We ran r2SCAN meta-GGA on an O atom (bonded to 3 In and 1 Zn; 2.60 Å from the defect) at an O vacancy holding one H (charge +1; as H on metal; the missing O was bonded to 3 In and 1 Zn; nearest metals Zn at 1.6 Å, In at 2.1 Å, In at 2.6 Å, Zn at 3.0 Å and In at 3.0 Å) in amorphous In-Ga-Zn oxide (In:Ga:Zn = 5:1:3) (remark: such values missed their lab check; a learned potential made the glass) and found that its NQCC C_Q for ¹⁷O is 2.29 MHz and its quadrupole asymmetry parameter η is 0.76.

We ran rev-vdW-DF2 on the dissociation of adsorbed Nb(CO)2 into adsorbed Nb(CO) and CO on the Si-terminated NbSi2(10-12) surface (remark: this method puts whole depositions too far uphill; the surface itself rearranges) and found that its reaction energy E_rxn, non-interacting separate adsorbates is -0.14 eV.

We ran B2GP-PLYP-D3(BJ)//ωB97X-D3(BJ) on the gas-phase ion-pair formation e⁻ + HNiPr2 → CH3CHNHCH(CH3)2⁺ + CH3⁻ + e⁻ (parent molecule: diisopropylamine) (remark: not checked against measurements) and found that its thermodynamic energy threshold E_thr at 0 K is 8.42 eV.

When a surface O atom (bonded to 2 H and In; donating an H bond to O; 0.2 Å above the adsorbate-free surface's top heavy atom) beside reacted H2S (split into SH (on Zn) and H (on O)) on amorphous InGaZnO4 with 6.9 OH per nm² (coverage 0.86 per nm²) is calculated with HSE06 ΔSCF on r²SCAN+rVV10 geometries (remark: its lab check passed, but had no case like this; one small patch, and a learned potential made the glass; the surface is metastable, as it has a lower form; other products may be lower), the O 1s XPS binding energy referred to the vacuum level of the surface before adsorption and calibrated to a single measured peak is 538.41 eV and the O 1s binding energy shift relative to the substrate peak is 3.88 eV.

We ran r²SCAN+rVV10 on the band of the antisymmetric C-H stretch of CH3 bonded to N (the 3rd highest in wavenumber of 3 such; one mode per cell) at the reacting site after the step O-H* + Hf(NEtMe)4 → O-Hf(NEtMe)3* + HNEtMe on hydroxylated (101) face of α-cristobalite SiO2 with 4.9 OH nm⁻² present as single silanols (1.6 nm² cell) (remark: such values missed their lab check in r2SCAN+rVV10; the product may have lower forms) and found that its harmonic normal-mode frequency is 2964 cm^-1, its ν_anh (Morse estimate) is 2825 cm^-1 and its harmonic frequency with H replaced by D is 2196 cm^-1.

When gaseous WOCl3(C2H4) (name: trichloro(ethylene)oxotungsten) is calculated with ωB97M-V//ωB97X-D3(BJ) (remark: not checked against measurements), the adiabatic ionisation potential (AIP) is 8.09 eV.

We ran scalar-relativistic MP2 on a pair of neutral Ga and Sr atoms in vacuum (lowest electronic state found, head-on collision, by centre-of-mass energy) (remark: not checked against measurements) and found that its closest-approach distance at 1000 eV is 0.610 Å and its closest-approach distance at 3000 eV is 0.4258 Å.

We ran rev-vdW-DF2//r²SCAN+rVV10 on the reaction Ru(dmbd)(CO)3 → Ru(dmbd)(CO)2* + CO* (dissociative adsorption; dmbd = 2,3-dimethylbutadiene) on Ru(0001), with a quarter layer of O in hcp hollows (2×2) (1.01 nm² cell) (remark: not checked against measurements) and found that its E_ads before reaction (negative = bound) is -3.09 eV, its energy change on going from the separated reactants to the product is -3.04 eV and its reaction energy at the most stable site found, from separated reactants to product is -3.42 eV.

We ran r²SCAN+rVV10 on a free-standing (111) film of 5 cation layers cut from monoclinic (P21/c) Hf0.5Zr0.5O2 (Hf and Zr in alternate planes, with 4 × (O replaced by 2 F) on each face per 49 Å² cell) (remark: not checked against measurements; the k-mesh can miss a band edge) and found that its electron affinity Eea of the termination with the higher vacuum energy, using the bulk conduction band edge is 5.60 eV and its bulk-referenced electron affinity (lower-vacuum-level side) is 5.40 eV.

We ran ωB97M-V//r²SCAN+rVV10 on BCl3 adsorbed on fluorinated β-Ga2O3(010) with 2.9 terminal and 8.7 bridging F per nm² (coverage 0.73 per nm², intact) (remark: not checked against measurements; the surface is metastable, as it has a lower form) and found that its adsorption energy, negative when adsorption is favourable is -1.53 eV.

We ran r2SCAN meta-GGA on an O atom (neighbours Ga at 1.78 Å (which has 3 O), Zn at 1.90 Å (4 O), In at 2.24 Å (6 O); 3.06 Å from the defect) at an O vacancy (charge +1; the missing O was bonded to 1 In, 1 Ga and 1 Zn; nearest metals Ga at 1.7 Å, In at 2.0 Å, Zn at 2.5 Å, Ga at 3.2 Å and Ga at 3.5 Å) in amorphous multicomponent oxide with In, Ga and Zn cations in a mole ratio of 1:4:1 (remark: a learned potential made the glass; this form is never the stable one in HSE06) and found that its site-projected s spin magnetisation (PAW sphere) is 0.003 electrons and its on-site p spin magnetisation within the PAW radius is 0.074 electrons.

We ran r²SCAN+rVV10 on one He atom in amorphous Si2N2O (at one cell's bottleneck, in a ring of 6 Si, 4 N and 2 O atoms, centred 1.88 Å from the nearest atom of the undisturbed glass, closest contact He to O 2.02 Å) (remark: not checked against measurements; a learned potential made the glass) and found that its gas permeation barrier, taken as the maximum insertion energy along the easiest path through the glass with respect to the free gas is 1.17 eV, its bottleneck energy of the easiest diffusion path through the glass, relative to the most stable site is 1.20 eV and its change in the permeation barrier due to zero-point motion is 0.08 eV.

When the reaction IrF2* + H* → IrF* + HF* on Ir(211) precovered with 3.7 N per nm² (1.09 nm² cell) is calculated with optB88-vdW//rev-vdW-DF2 (remark: the same calculation in rev-vdW-DF2 missed its lab check on clean surfaces' barriers; an adsorbed state may be short-lived), the activation energy relative to the separately adsorbed reactants is 0.17 eV.

When a Zn atom (neighbours O at 2.02, 2.10, 2.15 and 2.27 Å; H at 1.69 Å; nearest metal In at 3.01 Å; 1.69 Å from the defect) at an O vacancy holding two H (charge 0; as two H on metals; the missing O was bonded to 1 In and 3 Zn; nearest metals Zn at 1.8 Å, In at 2.1 Å, Zn at 2.1 Å, Zn at 2.6 Å and Zn at 3.5 Å) in amorphous multicomponent oxide with In, Ga and Zn cations in a mole ratio of 1:1:2 is calculated with r²SCAN ΔSCF (remark: not checked against measurements; a learned potential made the glass), the Zn 2p core-level binding energy shift relative to the Zn average in the defect-free film is 0.29 eV.

We ran r²SCAN on HSE06 geometries on interstitial H next to N at the C position in 4H-silicon carbide in P6_3mc (4H polytype, charge +1, spin 1/2, on the quasi-cubic site of C, about Cs symmetry, nucleus: Si with 4 C at 1.88 to 1.90 Å, 3.94 Å from the atom with the most spin, mean of 2 alike) (remark: this charge is never the stable one) and found that its integrated spin magnetization in the atom's Voronoi volume is 0.022 electrons.

We ran harmonic transition-state theory on RPBE//rev-vdW-DF2 on AlH2I* → AlHI* + H* on Al/Sc-terminated Al3Sc(111) and found that its log₁₀ of the forward rate constant kf (s⁻¹) at 200 °C is 13.0, its log₁₀ of the forward rate constant kf (s⁻¹) at 300 °C is 13.1, its log₁₀ of the forward rate constant kf (s⁻¹) at 400 °C is 13.0, its common logarithm of the rate constant of the back reaction in s⁻¹ per site, at 300 °C and unit coverages is 8.9 and its log10 of the reactive sticking coefficient at 300 °C is 0.0.

When Pt(C5H7O2)2 at the bare Cu(111) surface (coverage 0.67 per nm², intact) is calculated with r²SCAN+rVV10, the substrate deformation energy E_def,sub is 0.03 eV, the adsorbate deformation energy is 0.16 eV, the interaction energy of adsorbate and substrate frozen in their adsorbed geometries is -2.26 eV and the non-local van der Waals contribution to the adsorption energy is -1.15 eV.

When pseudomorphic Hf on bare TiN(100) is calculated with r²SCAN+rVV10 (remark: this method missed its lab check on wetting), the incremental formation energy per atom of layer 1 vs. unstrained bulk metal (negative values indicate wetting) is 0.18 eV, the formation energy per atom of monolayer 2 relative to the unstrained bulk metal is 0.01 eV, the formation energy per atom of monolayer 3 relative to the unstrained bulk metal is 0.13 eV, the energy per unit area to cover the bare substrate with one monolayer taken from the bulk metal is 0.33 J/m² and the mean adatom binding energy in the first ML, gas-phase atom reference (positive = bound) is 6.50 eV.

We ran r²SCAN + SOC on C15 ZrMo2 in Fd-3m (remark: not checked against measurements) and found that its total Fermi surface area, summed over both spins is 25.4 Å⁻², its average Fermi velocity is 6.33 ×10⁵ m/s and its electronic density of states at the Fermi energy, N(EF) is 0.503 states/(eV atom).

When the aqueous conversion of [Zr(C6H5O7)(OH)(H2O)4] (square antiprismatic, singlet, ligand bound by 1 alcohol O and 2 carboxyl O, protonated at carboxyl O) to [Zr(C6H5O7)(OH)(H2O)3] (capped octahedral, singlet, ligand bound by 1 alcohol O and 2 carboxyl O, protonated at carboxyl O) (balanced by liquid water; ligand, in any protonation state: citrate) is calculated with r²SCAN-D4/SMD//B3LYP-D4 with no outer waters (remark: not checked against measurements), the standard-state Gibbs free energy change (25 °C) is -3.9 kJ mol⁻¹.

When Se-site CH substitutional in a freestanding trigonal-prismatic (2H) WSe2 monolayer is calculated with r²SCAN+rVV10 (remark: depends on the cell's size; not checked against measurements), the formation energy when neutral (from graphite, H2 gas and solid Se) is 2.05 eV.

When gaseous MoMeF⁻ (anion of: fluoro(methyl)molybdenum) is calculated with ωB97M-V//ωB97X-D3(BJ) (remark: a ground state's spin is unsure), the multiplicity of the electronic ground state is 6.

When an O atom (bonded to 1 In, 1 Ga and 1 Zn; 3.21 Å from the defect) (the lower in coupling of 2 such) at an O vacancy (charge +2; the missing O was bonded to 2 Ga and 1 Zn; nearest metals Ga at 2.3 Å, Zn at 2.7 Å, Ga at 3.2 Å, Ga at 3.4 Å and Zn at 3.5 Å) in amorphous multicomponent oxide with In, Ga and Zn cations in a mole ratio of 1:3:2 is calculated with LAK on r²SCAN geometries (remark: such values missed their lab check; a learned potential made the glass), the NQCC C_Q for ¹⁷O is 3.84 MHz.

When GaEt3 adsorbed on bare Co(0001) (coverage 1.19 per nm², intact) is calculated with vdW-DF2 (remark: the same calculation in r2SCAN+rVV10 missed its lab check; at best metastable, as a reacted form is lower in r2SCAN+rVV10), the adsorption energy, negative when adsorption is favourable is -0.73 eV.

We ran harmonic transition-state theory on r²SCAN+rVV10//rev-vdW-DF2 on the dissociation of SiH3Cl* into SiH2Cl* and H* on the Si-terminated (112) surface of tetragonal MoSi2 precovered with 16.9 Si/nm² (1.24 nm² cell) (remark: the same calculation in rev-vdW-DF2 missed its lab check on clean surfaces' barriers; the surface itself rearranges; the layer rearranges into a lower form than its reference; the layer has a lower arrangement that the search missed; counts from the reactant's rearranged layer) and found that its log₁₀ of the forward rate constant kf (s⁻¹) at 200 °C is 7.8, its log₁₀ of the forward rate constant kf (s⁻¹) at 300 °C is 8.5, its log₁₀ of the forward rate constant kf (s⁻¹) at 400 °C is 9.0 and its common logarithm of the rate constant of the back reaction in s⁻¹ per site, at 300 °C and unit coverages is -3.3.

When gaseous Ru(allyl)I (name: (allyl)iodoruthenium) is calculated with PBE0-D3(BJ)//ωB97X-D3(BJ) (remark: not checked against measurements; probably a little low, as the bonds to iodine come out too short), the vertical electron affinity is 1.67 eV and the E(neutral) − E(anion) at the anion's equilibrium geometry is 1.84 eV.

We ran harmonic transition-state theory on rev-vdW-DF2 on the reaction Zn(C2H5)* → Zn* + C2H5* on Rh(111) (remark: this method missed its lab check on barriers) and found that its log₁₀ of the forward rate constant kf (s⁻¹) at 200 °C is 7.5, its log₁₀ of the forward rate constant kf (s⁻¹) at 300 °C is 8.3, its log₁₀ of the forward rate constant kf (s⁻¹) at 400 °C is 8.9 and its common logarithm of the rate constant of the back reaction in s⁻¹ per site, at 300 °C and unit coverages is 7.4.

When the gas-phase reaction HfFCl3 → HfFCl2 + Cl is calculated with ωB97M(2)//PBE0-D3(BJ) (remark: not checked against measurements), the BDE_298 is 503.9 kJ mol⁻¹.

When the reaction O-H* + Hf(NMe2)4 → O-Hf(NMe2)3* + HNMe2 (Hf(NMe2)4 = tetrakis(dimethylamido)hafnium) at a full inhibitor layer of (dimethylamino)trimethylsilane (bound by SiMe3(NMe2) + H* → SiC3H9* + C2H7N; 3.0 per nm²) on hydroxylated monoclinic ZrO2(-111), with 4.5 bridging OH per nm² (1.33 nm² cell, gas at 10 Pa) is calculated with transition-state theory on rev-vdW-DF2//r²SCAN+rVV10 (remark: not checked against measurements; from a constrained structure, not a true saddle; with estimated vibrations), the kB T² d ln k/dT for the reaction from the adsorbed state at 250 °C is 4.06 eV, the log10 of the surface reaction rate constant relative to the adsorbed state, k in s⁻¹, T = 250 °C is -32.1 and the log10 of the reactive uptake coefficient at 250 °C is -46.3.

We ran scalar-relativistic ωB97M-V on a pair of neutral He and Hf atoms in vacuum (lowest electronic state found, relative to the separate atoms) (remark: not checked against measurements) and found that its two-body interaction energy at 0.1 Å separation is 8958.9 eV, its two-body interaction energy at 0.125 Å separation is 6137.0 eV, its two-body interaction energy at 0.15 Å separation is 4401.5 eV, its two-body interaction energy at 0.2 Å separation is 2448.7 eV, its two-body interaction energy at 0.25 Å separation is 1480.1 eV and its two-body interaction energy at 0.3 Å separation is 960.6 eV.

When the Al(OH)F(H2O)-OAl(OH)2(H2O) cluster model of Al2O3 at the third transition state of aluminum–oxygen bond scission by HF2⁻ in water (3 further explicit waters, etchant at 1 mol/L, a path on which the metal first binds the new group; at this point: Al-O breaks) is calculated with ωB97M-V/SMD//B3LYP-D4, the Al-O Wiberg bond order (bond to the leaving group) is 0.08, the intrinsic atomic orbital (IAO) charge on the Al center is 1.55 e and the IAO atomic charge on the departing O atom is -0.92 e.

When an O atom (bonded to 1 In and 2 Zn; 3.56 Å from the defect) at interstitial H (charge -1; as a hydroxyl; nearest metals Zn at 2.4 Å, Zn at 2.7 Å, In at 2.7 Å, In at 2.7 Å and In at 2.8 Å) in amorphous multicomponent oxide with In, Ga and Zn cations in a mole ratio of 1:3:6 is calculated with r2SCAN meta-GGA (remark: not checked against measurements; a learned potential made the glass; metals trap two of the electrons, and in HSE06 such forms are almost never as stable as charge +1; includes a lasting rearrangement of the glass; without the cell's charged background, about 0.2 eV higher per unit of positive charge; with the core hole its sign may differ), the initial-state contribution to the O 1s binding energy shift from the average over O atoms in the defect-free film is -0.48 eV and the initial-state O 1s core-level shift (CLS) from the same atom's binding energy in the pristine structure is -0.04 eV.